Computed values

Compound; Case; Functional; Remark; Average bond length for the stretching mode [angstrom]
OH-terminated amorphous SiO2 (4.1 OH nm⁻²); "band of the O-C stretch of CH3 bonded to O (mixed with the Si-O stretch of O bonded to C and Si; the higher in wavenumber of 2 such; one mode per cell) at the reacting site after the step O-H* + SiPh(OMe)3 → O-SiPh(OMe)2* + MeOH, 1.5 nm² cell"; DFT (PBEsol); "one small patch, and a learned potential made the glass; the product may have lower forms"; 1.423
pristine Mo(110) slab; "band of the C-H stretch of CH2 bonded to C and three Mo (the lower in wavenumber of 2 such; one mode per cell) at the reacting site after the step Et* → CH2=CH2* + H* (earlier: Et is adsorbed alone), 1.1 nm² cell"; DFT (PBEsol); the product may have lower forms; 1.166